{"compound": "reaction Ru(C2H5)Cp(CO)2* → Ru(cyclo[CCHCHCHCH])(C2H5)(CO)2* + H* on Ru(0001) precovered with 7.5 H per nm²", "system": "surface cell area 1.59 nm²", "method": "harmonic transition-state theory on rev-vdW-DF2", "remark": "this method missed its lab check on clean surfaces' barriers; may be too fast, as any rise to the separated fragments isn't counted", "200 °C forward rate constant, log10(k/s⁻¹)": 12.3, "300 °C forward rate constant, log10(k/s⁻¹)": 12.4, "400 °C forward rate constant, log10(k/s⁻¹)": 12.5, "log10 of the reactive uptake coefficient at 300 °C, excluding site blocking by the layer": 0.0}
{"compound": "elementary step MoBr2* + H* → MoBr* + HBr* on Mo(111)", "method": "harmonic transition-state theory on RPBE//rev-vdW-DF2", "remark": "probably too high; no saddle, and the path may rise further", "log10 of the forward rate constant in site⁻¹ s⁻¹ at 200 °C and unit coverages": -11.2, "log10 of the forward rate constant in site⁻¹ s⁻¹ at 300 °C and unit coverages": -6.7, "log10 of the forward rate constant in site⁻¹ s⁻¹ at 400 °C and unit coverages": -3.5, "log10 of the site-normalized backward rate constant in s⁻¹ at unit coverages, 300 °C": 12.5}